First-principles data

We ran r2SCAN on LiCeCu2P2 (P-3m1) and found that its magnetic moment per atom is 0.2 μ_B/atom. We ran r2SCAN+U on beta-chromium(III) arsenate and found that its magnetic moment per atom is 0.5 μ_B/atom. We ran r2SCAN on Cr2Se4Zr (C2/m, no. 12) and found that its magnetic moment per atom is 1.1 μ_B/atom. We ran r2SCAN+U on MnO8W2Y (P-1, no. 2) and found that its magnetic moment per atom is 0.0 μ_B/atom.